DFT results

V4PdPt5 (space group P4/mmm) was studied in r2SCAN, where its density of states at the Fermi level equals 0.70 per eV per atom.

Within r2SCAN, Pd7CuAg4 (space group P-3m1) is found to have a density of states at the Fermi level of 0.72 per eV per atom.

Within r2SCAN, Ba4Bi3InO12 (space group Im-3m) is found to have a density of states at the Fermi level of 0.084 per eV per atom.

Within r2SCAN, Ba2CoNi4Ge4 (space group C2/m) is found to have a density of states at the Fermi level of 0.58 per eV per atom.